Task: estimate the GGA-PBEsol result for NaAc$_{2}$FeSe$_{6}$ (Fm-3m).
Answer: ΔE$_{f}$ -1.02 eV atom⁻¹

Task: estimate the GGA-PBEsol result for tungsten disilicide (WSi$_{2}$) (Cmcm).
Answer: ΔE$_{f}$ -0.17 eV atom⁻¹
When WSi2 (I4/mmm) is measured, the formation enthalpy is -94.1 kJ/mol (298 K).

Q: What does PET-OMat-S (machine-learned potential) give for Be$_{4}$FeSn (F-43m)?
A: The ΔE$_{f}$ is 0.01 eV atom⁻¹.

Task: estimate the r²SCAN result for GaAl6NSb6 (Cm).
Answer: ΔE$_{f}$ -0.24 eV atom⁻¹

Task: estimate the PET-OMat-S (machine-learned potential) result for CoFe$_{2}$Si (Fm-3m).
Answer: ΔE$_{f}$ -0.23 eV atom⁻¹

Task: estimate the LAK result for NbRu2Pt (P4/mmm) (remark: doubtful: it includes the strain energy of another functional's geometry).
Answer: ΔE$_{f}$ -0.41 eV atom⁻¹

Task: estimate the DFT-LDA result for ZGP (ZnGeP$_{2}$) (Aem2) (remark: doubtful: it includes the strain energy of another functional's geometry).
Answer: ΔE$_{f}$ -0.18 eV atom⁻¹
As measured, ZnGeP2 (I-42d) has a formation enthalpy of -96.7 kJ/mol.

Task: estimate the RPA@r2SCAN result for AgCo$_{3}$Al$_{4}$ (P4/mmm).
Answer: ΔE$_{f}$ -0.38 eV atom⁻¹